Computed values

TiVO4 [P21/c] by DFT (LDA) => a-axis length 5.354 angstrom, unit-cell parameter b 4.528 angstrom, unit cell dimension c 5.349 angstrom, crystallographic density Dx 4.617 g/cm3, mean distance to the closest neighbouring atom 1.890 angstrom, interaxial angle β in the conventional cell 115.4 degrees
CdSnS2 [P4mm, No. 99], 1 GPa by rev-vdW-DF2 => a-axis length 5.000 angstrom, unit cell dimension c 3.744 angstrom, crystallographic density Dx 5.239 g/cm3, mean distance to the closest neighbouring atom 2.642 angstrom, shortest Cd nearest-neighbour distance 2.587 angstrom, longest Cd bond length in the first coordination shell 2.587 angstrom
Sr2Pd5Cd5 [P-6m2, No. 187] by DFT-PBE => a-axis length 5.749 angstrom, unit cell dimension c 9.252 angstrom, crystallographic density Dx 7.960 g/cm3, mean distance to the closest neighbouring atom 2.884 angstrom, shortest Pd nearest-neighbour distance 2.764 angstrom, longest Pd bond length in the first coordination shell 2.955 angstrom
KScHf2O6 [Amm2, No. 38], 15 GPa by DFT-PBEsol => a-axis length 7.972 angstrom, unit-cell parameter b 5.510 angstrom, unit cell dimension c 5.664 angstrom, crystallographic density Dx 7.169 g/cm3, mean distance to the closest neighbouring atom 2.048 angstrom, average nearest-neighbor distance at the 5-coordinate Sc site 2.140 angstrom